Calculated properties

crystal  symmetry  case  method  remark  theoretical band gap [eV]  observed
Cu2 S1 Si1 Te2  Cm  -  HISS+SOC  -  0.00  -
Hf1 S6 Ti1 Zr1  Cm  +2.4% axial strain in the [010] direction  DD-RSH-CAM  -  1.44  -
Sc2 Si3  Imm2  -  r2SCAN-L  -  0.00  -
Bi4 Se3  R-3m  -  HISS+SOC  -  0.00  -
ordered PbSe0.75Te0.25  Cmmm  -  revM06  -  2.12  -
SnSb2Te4  R-3m  -2.4% biaxial strain in the (0001) plane  HISS  -  0.40  -
Ga3AlP4  P-4m2  -1.5% biaxial strain in the (001) plane  HSE  -  2.15  -
As2 Ge1 Rb2  Ibam  -  rSCAN  -  1.15  -
C4 Nb1 Si2 Ta1  P3m1  -3% isotropic strain within the (10-10) plane  HSE12s  -  0.00  -
Zn5S2SeTe2  Cm  +2% biaxial strain in the (001) plane, other dimensions held  GGA-PBEsol  -  0.89  -
Hg2ZnSe3  P3m1  -  HSE  -  0.37  -
cobalt phosphoselenide  P213  -  HSE  -  1.72  -
SrCaO4  P2/c  -  HSE  -  5.19  -
Ga1 In1 N4 Sc2  R3m  -  optB88-vdW  -  1.02  -
ordered Sc0.75In0.25N  Cmmm  -  PBEsol+SOC  -  0.72  -
Ag3 Au1 La2 Si4  C222  P = 1.5 GPa  BEEF-vdW  -  0.00  -
Ir1 Rb1 Se2  R-3m  using the KIrSe2 cell parameters  DD-r2SCANH  -  1.83  -
At3 Ca1 Na1  P63/mmc  P = 3 GPa  RS-DDH  -  2.84  -
Cu2 O2 Sc1 Te2 Y1  P4mm  -  HSE  -  1.26  -
dhcp gold  -  initial structure: P63/mmc  HSE  -  0.00  Au (phase not stated): band gap = 0 eV (a metal, no gap)
Al1 Fe1 Ni1 Ti1  F-43m  +3% isotropic strain within the (001) plane  HSE  doubtful  0.00  -
CuBiS2  Pnma  -0.8% uniaxial strain along [001]  HSE  -  1.30  unstrained CuBiS2 (Pnma): band gap = 1.65 eV (approximate value)
InZn  I41/amd  -  HSEsol  -  0.00  -
Be4 Cs1 P3  P4/mmm  +2% axial strain in the [100] direction  QSGW  -  1.69  -
Rb3LaF6  C2/m  -  EV93  -  6.35  -
C3 Hf1 Nb1 Ta1  P3m1  +2.4% isotropic strain within the (11-20) plane  HSE  -  0.00  -
I5 Na4 Tl1  Immm  -  GGA-PBEsol  -  2.95  -
As2 Ba1 Hf1 O8  C2/m  -  HSE  -  6.13  -
BaVNiAs2  I-4m2  -  GGA-PBEsol  -  0.00  -
Nb1 Rh2 W5  P-4m2  -  r2SCAN+SOC  -  0.00  -
Ba2 Cu1 Mo1 N1  P4/mmm  -  HSE  -  0.00  -
YInI4  C2/m  -  DD-RSH-CAM  -  2.39  -